The reaction SiH2(g) → SiH2* (addition to dangling bonds; the Si atom bridges the two sites) at two neighbouring atoms of a step's edge (bare Si and bare Si) on otherwise H-covered Si(001)-2×1 with unrebonded SB steps (4.73 nm² cell) was studied in r2SCAN+rVV10 (remark: a structure isn't fully relaxed; its electronic state is in doubt; one of the step's bonds has already formed), where its ZPE correction to the adsorption energy of the unreacted adsorbed state equals 0.14 eV.
The reaction O-AlMe2* + NH2 → O-AlMe(CH2)* + NH3 (hydrogen abstraction by a radical; following O-H* + AlMe3 → O-AlMe2* + CH4; the grafted Al is bonded to one O and one OH of the surface) on (101) face of α-cristobalite (SiO₂) bearing 4.9 single silanols (≡Si–OH) per square nanometre (1.63 nm² cell) was studied in r2SCAN+rVV10 (remark: no other adsorption site was searched), where its ZPE correction to the pre-reaction adsorption energy equals 0.10 eV.